Computed values

crystal; case; method; remark; result
hydroxylated α-Al2O3(0001) surface with 15.3 nm⁻² of bridging OH; "reaction O-H* + O-Zn(OH)* → (O)2Zn* + H2O (condensation; following O-H* + ZnMe2 → O-ZnMe* + CH4 and then O-ZnMe* + H2O → O-Zn(OH)* + CH4; the grafted Zn is bonded to one O and two OH of the surface), 1.37 nm² cell"; r²SCAN+rVV10; -; "TS bond length of the new H-O bond 1.24 Å; saddle-point distance R(O···H) of the bond broken in the reaction 1.23 Å; saddle-point distance R(Zn···O) of the bond broken in the reaction 1.95 Å; lower limit of the transition-state imaginary vibrational frequency 703 cm^-1"
hydroxylated rutile SnO2(110) with 4.7 terminal OH and 4.7 bridging OH per nm²; reaction OH* + phenol → OPh* + H2O (surface group's replacement), 1.29 nm² cell; r²SCAN+rVV10; sensitive to the slab's thickness; "transition-state interatomic distance of the H–O bond made in the reaction 1.08 Å; transition-state interatomic distance of the Sn–O bond made in the reaction 2.58 Å; transition-state interatomic distance of the O–H bond broken in the reaction 1.31 Å; transition-state interatomic distance of the Sn–O bond broken in the reaction 2.58 Å; lower limit of the transition-state imaginary frequency 168 cm^-1"
hydroxylated α-cristobalite SiO2(101) with 4.9 single silanols per nm²; "reaction O-Sb(NMe2)2* + H2O + H2O → O-Sb(NMe2)(OH)* + HNMe2 + H2O (co-reactant's ligand exchange; following O-H* + Sb(NMe2)3 → O-Sb(NMe2)2* + HNMe2; the grafted Sb is bonded to one O of the surface), 1.63 nm² cell"; r²SCAN+rVV10; -; "transition-state interatomic distance of the H–O bond made in the reaction 1.34 Å; transition-state interatomic distance of the H–N bond made in the reaction 1.24 Å; transition-state interatomic distance of the Sb–O bond made in the reaction 2.42 Å; transition-state interatomic distance of the O–H bond broken in the reaction, smaller of two values 1.10 Å; TS bond length of the longer of the two O–H bonds that are cleaved 1.26 Å; transition-state interatomic distance of the Sb–N bond broken in the reaction 2.16 Å"
β-Si3N4(0001) with mixed NH2 (6.0 per nm²) and NH (6.0 per nm²) termination; reaction N-H* + VO(OiPr)3 → N-VO(OiPr)2* + iPrOH (first ligand exchange), 1.50 nm² cell; r²SCAN+rVV10; -; "transition-state interatomic distance of the H–O bond made in the reaction 1.21 Å; transition-state interatomic distance of the V–N bond made in the reaction 2.04 Å; transition-state interatomic distance of the N–H bond broken in the reaction 1.27 Å; transition-state interatomic distance of the V–O bond broken in the reaction 2.21 Å; lower limit of the transition-state imaginary frequency 1025 cm^-1"